crystal; system; functional; remark; ε(+1/-1) − E_VBM, GaAs [eV]
near-interface H_i at the GaAs(110)/HfO2 interface; 1.9 Å into the GaAs from interface 2, the lower (110) face of GaAs against HfO2, bonded to 1 As + 1 Ga at charge +1, bonded to 1 Ga at charge -1; r2SCAN meta-GGA; "one site in one model; includes a wider rearrangement of the stack; not converged with the cell's size; its depth differs with its charge; the same calculation in HSE06 missed its lab check"; 0.25